DFT results

compound & symmetry & case & theory & remark & surface energy σ [J m-2] \\
\hline
orthorhombic As2 Cd1 Sr2(100) surface & Cmc2_1 & d_slab = 6.6 Å & DFT-PBEsol & - & 0.95 \\
Ir4Cu & I4/m & (101) surface, 12.8 Å film & DFT-HSE06 & doubtful: it includes the strain energy of another functional's geometry & 3.00 \\
pseudo-scheelite CsO4I(001) surface & - & d_slab = 14.4 Å & DFT-PBEsol & - & 0.09 \\
cubic Mg1 Rh2 Si1(110) surface & Fm-3m & d_slab = 6.3 Å & r2SCAN+D3(BJ) & - & 1.95 \\
tetragonal Ir3 Ni1(100) surface & I4/mmm & d_slab = 7.5 Å & optPBE-vdW & doubtful: it includes the strain energy of another functional's geometry & 2.82 \\
TiV2NiSi2 & R-3m & (11-20) surface, 7.4 Å film & DFT-HSE06 & doubtful: it includes the strain energy of another functional's geometry & 1.37 \\
orthorhombic Si1 Ta1 W1(010) surface & Ima2 & d_slab = 9.0 Å & PET-MAD-S 1.6 (machine-learned potential) & - & 3.36 \\
tetragonal In1 La2 Ni2(100) surface & P4/mbm & d_slab = 7.5 Å & MACE-MPA-0 (machine-learned potential) & - & 0.94 \\
orthorhombic Ba1 Mg1 O2(010) surface & Pnma & d_slab = 8.7 Å & rigid-ion Morse (force field) & doubtful & 1.21 \\
CuCdAlS3 & Cm & (010) surface, 3.8 Å film & vdW-DF2 & doubtful: it includes the strain energy of another functional's geometry & 0.48 \\
tetragonal In4 Pd1(001) surface & P4/nbm & d_slab = 17.4 Å & DFT (LDA) & doubtful: it includes the strain energy of another functional's geometry & 0.59 \\
orthorhombic Al5 Cu1 Pt1 Sr1(010) surface & Imm2 & d_slab = 14.6 Å & BEEF-vdW & doubtful: it includes the strain energy of another functional's geometry & 1.23 \\
Sc6Se5 & C2/m & (010) surface, 11.3 Å film & DFT-r2SCAN & - & 0.84 \\
hexagonal hafnium nitride(10-10) surface & P6_3/mmc & d_slab = 13.5 Å & SevenNet-0 (machine-learned potential) & - & 1.95 \\
tetragonal Eu1 Ir2 Si2(100) surface & I4/mmm & d_slab = 4.1 Å & DFT-r2SCAN & doubtful: it includes the strain energy of another functional's geometry & 1.95 \\
tetragonal As2 Pd1 Y1(100) surface & P4/nmm & d_slab = 12.0 Å & r2SCAN+D3(BJ) & doubtful: the cells may differ in a second way, such as a distortion that only some of them made, so their differences needn't come from the stated change & 1.36 \\
hexagonal Ag1 Au3(0001) surface & P6_3/mmc & d_slab = 9.6 Å & EAM (force field) & - & 0.94 \\
tetragonal Cu1 Hf4 Rh1(110) surface & P4/mmm & d_slab = 9.0 Å & WC & doubtful: it includes the strain energy of another functional's geometry & 2.14 \\
hexagonal Pd1 Sc1 Si1(11-20) surface & P-6m2 & d_slab = 6.3 Å & PET-MAD-S 1.6 (machine-learned potential) & doubtful: the cells may differ in a second way, such as a distortion that only some of them made, so their differences needn't come from the stated change & 1.79 \\
rhombohedral Pd1 Pt2 Sb2(10-11) surface & R-3m & d_slab = 10.3 Å & DFT-HSE06 & doubtful: it includes the strain energy of another functional's geometry & 1.02 \\
Pd2NiF8 & C2/m & (100) surface, 13.4 Å film & DFT-PBEsol & not the ground state & 0.77 \\
tetragonal Ga1 Sb1 Sn2(110) surface & I-42d & d_slab = 6.7 Å & DFT-PBEsol & - & 0.57 \\
Y3IrPd2Al3 & P-62m & (10-10) surface, 6.0 Å film & r2SCAN+SOC & doubtful: it includes the strain energy of another functional's geometry & 1.35 \\
In5N3P2 & R3m & (11-20) surface, 7.5 Å film & DFT-HSE06 & doubtful: it includes the strain energy of another functional's geometry & 0.60 \\
tetragonal Al2 Au2 Y1(100) surface & I4/mmm & d_slab = 6.1 Å & TM & doubtful: it includes the strain energy of another functional's geometry & 1.60 \\
Ca2CdBi2 & Cmc21 & (100) surface, 9.5 Å film & DFT-PBEsol & - & 0.76 \\
rhombohedral Ag2 Ca1 Li2 P2(10-11) surface & R-3m & d_slab = 10.9 Å & DFT-PBEsol & - & 1.10 \\
monoclinic C2 O1 Zr3(010) surface & C2/m & d_slab = 4.9 Å & DFT-HSE06 & doubtful: it includes the strain energy of another functional's geometry & 2.50 \\
rhombohedral Ga1 La1 Pd2(11-20) surface & R-3m & d_slab = 4.4 Å & DFT-r2SCAN & - & 1.13 \\
orthorhombic Co1 Hf1 Si1(001) surface & Pnma & d_slab = 10.5 Å & r2SCAN+rVV10+SOC & doubtful: it includes the strain energy of another functional's geometry & 3.15 \\
orthorhombic Ag1 In1 S3 Ti1(010) surface & Cmcm & d_slab = 7.6 Å & PET-MAD-S 1.6 (machine-learned potential) & - & 0.48 \\
hexagonal Sb2 Zn1 Zr6(10-10) surface & P-62m & d_slab = 19.8 Å & DFT-PBEsol & - & 1.77 \\